Simulation summary

compound, theory, remark, result
F atom loss from gaseous InFBr to form InBr, ωB97M-V//ωB97X-D3(BJ), not checked against measurements, bond dissociation energy at 0 K 2.77 eV
single Ir adatom on suspended single-layer 1H-MoS₂ in which one vertical S pair is replaced by O, r2SCAN+rVV10, this method missed its lab check, "ΔETS for atom permeation, referenced to the gas-phase atom 0.38 eV; energy change on moving one Ir atom from the bulk to the transition state for crossing the sheet 7.96 eV; transition-state energy for passing through the sheet, relative to an adatom on the pristine sheet 3.58 eV"